Calculated properties

Q: What does r2SCAN give for a neutral V_Rh center in CaMg2Rh (#63) (32-atom cell)?
A: The mean outward displacement of first-shell atoms from the defect site is 0.074 Å and the greatest distance moved by any host atom is 0.076 Å.

Task: estimate the r2SCAN result for Zr2TiO4 (#69).
Answer: near-Fermi-level density of states (DOS, window half-width ≈ 0.4 eV) 0.328 states/eV per atom and energy of mixing ΔE_mix (reference states: Ti3O4 and Zr3O4, both in space group I4/mmm) 19.29 meV atom⁻¹

Task: estimate the PBEsol result for La2Pt2SbP (#156).
Answer: stiffness matrix element C33 115.4 GPa, stiffness matrix element C44 40.62 GPa, Poisson's ratio (Hill) 0.336, longitudinal sound velocity vl (polycrystalline) 3.986 km/s, transverse elastic wave velocity in the polycrystal 1.981 km/s and Debye temperature from elastic constants 233.6 K

Task: estimate the HSE06 result for a thin (0001)-oriented layer of Li2NiO2 (about 10 Å thick).
Answer: max. atomic spin moment ms 1.679 μ_B